We ran r²SCAN on a (110)-oriented AlAs surface (d_slab = 12.2 Å) and found that its surface energy is 0.9 J/m².
When the (100) surface of BiVO4 (space group P4/nbm) (11.2 Å film) is calculated with CHGNet 0.3.0 (machine-learned potential), the surface energy is 0.2 J/m².
We ran PET-OMat-S (machine-learned potential) on a (010)-oriented IrTiSi2 surface (space group Pmc21) (d_slab = 9.3 Å) and found that its surface energy is 1.5 J/m².
We ran vdW-DF-cx on a (110)-oriented Al2NiRu surface (space group P4/mmm) (d_slab = 4.2 Å) (remark: doubtful: it includes the strain energy of another functional's geometry) and found that its surface energy is 2.6 J/m².
We ran GGA-PBEsol on a (110)-oriented SnPb surface (space group Pmma) (d_slab = 11.8 Å) and found that its surface energy is 0.1 J/m².
We ran GGA-PBEsol on a (010)-oriented ζ-Fe2N-type W2C surface (d_slab = 12.1 Å) and found that its surface energy is 3.5 J/m².
When the (100) surface of NiCu6 (space group C2/m) (12.6 Å film) is calculated with PET-OMat-S (machine-learned potential), the surface energy is 1.7 J/m².
Measurements on ZrO2 (amorphous) find a mean surface energy of 0.7 J/m² (surface enthalpy, derived from experimental data). When a (100)-oriented ferroelectric orthorhombic ZrO2 surface (d_slab = 10.6 Å) is calculated with SevenNet-l3i5 (machine-learned potential), the surface energy is 1.1 J/m².
We ran r²SCAN on the (001) surface of Pb3Se2Te (space group Immm) (6.6 Å film) and found that its surface energy is 0.6 J/m².
We ran PET-OMat-S (machine-learned potential) on a (11-20)-oriented Ga4P2AsSb surface (space group R3m) (d_slab = 10.2 Å) and found that its surface energy is 0.5 J/m².
We ran MACE-MPA-0 (machine-learned potential) on the (100) surface of HfZrO4 (space group Pmmn) (3.5 Å film) and found that its surface energy is 0.8 J/m².
We ran optB88-vdW on the (100) surface of NbW2Si6 (space group C2/m) (16.0 Å film) (remark: doubtful: it includes the strain energy of another functional's geometry) and found that its surface energy is 2.2 J/m².
When the (100) surface of In3As2Sb (space group Imm2) (8.9 Å film) is calculated with PET-OMAD-S (machine-learned potential), the surface energy is 0.5 J/m².
When a (100)-oriented WGeSi surface (space group I4mm) (d_slab = 4.9 Å) is calculated with WC (remark: doubtful: it includes the strain energy of another functional's geometry), the surface energy is 2.4 J/m².
We ran PET-OMAD-S (machine-learned potential) on a (001)-oriented AlSc2N3 surface (space group I4/mmm) (d_slab = 19.5 Å) and found that its surface energy is 1.1 J/m².
When the (110) surface of MoNi4 (space group I4/m) (8.1 Å film) is calculated with LDA, the surface energy is 3.4 J/m².
We ran GGA-PBE on the (11-20) surface of MgZnO2 (space group R-3m) (5.9 Å film) and found that its surface energy is 1.9 J/m².
We ran PW91 on a (11-20)-oriented CuPt-ordered In0.5Ga0.5Sb surface (d_slab = 11.4 Å) (remark: doubtful: it includes the strain energy of another functional's geometry) and found that its surface energy is 0.4 J/m².
We ran LDA on a (0001)-oriented C40 VSi2 surface (d_slab = 4.2 Å) (remark: doubtful: it includes the strain energy of another functional's geometry) and found that its surface energy is 2.4 J/m².
We ran r²SCAN on the (111) surface of L12 Pd3Sn (space group Pm-3m) (6.9 Å film) and found that its surface energy is 1.2 J/m².
We ran GGA-PBEsol on a (010)-oriented MgCaC2N4 surface (space group C2/m) (d_slab = 6.9 Å) and found that its surface energy is 0.6 J/m².
When a (100)-oriented delta-Ni3Ta surface (d_slab = 6.3 Å) is calculated with GGA-PBEsol, the surface energy is 2.5 J/m².
We ran optB86b-vdW on a (001)-oriented rock-salt BiLu surface (space group Fm-3m) (d_slab = 6.1 Å) (remark: doubtful: it includes the strain energy of another functional's geometry) and found that its surface energy is 0.6 J/m².
When the (10-10) surface of ZrN (space group P63/mmc) (5.5 Å film) is calculated with WC (remark: doubtful: it includes the strain energy of another functional's geometry), the surface energy is 2.4 J/m².
We ran GGA-PBEsol on a (11-20)-oriented Al2GaP3 surface (space group P3m1) (d_slab = 5.8 Å) (remark: doubtful: it includes the strain energy of another functional's geometry) and found that its surface energy is 1.0 J/m².
In experiments on Nb (Im-3m), the mean surface energy is 2.1 J/m² (high temperature, printed temperature unit doubtful). We ran GGA-PBEsol on the (110) surface of Nb (space group Im-3m) (11.7 Å film) (remark: doubtful: it includes the strain energy of another functional's geometry) and found that its surface energy is 2.3 J/m².
Experiment gives Ag (Fm-3m) a mean surface energy of 1.14 J/m². When a (0001)-oriented Ag surface (space group R-3m) (d_slab = 4.9 Å) is calculated with GGA-PBEsol (remark: doubtful: it includes the strain energy of another functional's geometry), the surface energy is 1.0 J/m².
We ran GGA-PBEsol on a (010)-oriented ordered GaAs0.25Sb0.75 surface (space group Cm) (d_slab = 8.5 Å) and found that its surface energy is 0.6 J/m².
We ran MACE-MPA-0 (machine-learned potential) on the (110) surface of delta-TiH2 (space group Fm-3m) (10.8 Å film) and found that its surface energy is 1.8 J/m².
When Ni (Fm-3m) is measured, the mean surface energy is 2.28 J/m² (solid-vapor surface). When a (001)-oriented Ni surface (d_slab = 5.3 Å) is calculated with GGA-PBE, the surface energy is 2.2 J/m².
When a (001)-oriented epsilon-Bi2O3 surface (d_slab = 8.4 Å) is calculated with GGA-PBEsol, the surface energy is 1.0 J/m².
We ran GGA-PBEsol on a (111)-oriented B32 ZnLi surface (d_slab = 14.0 Å) and found that its surface energy is 0.8 J/m².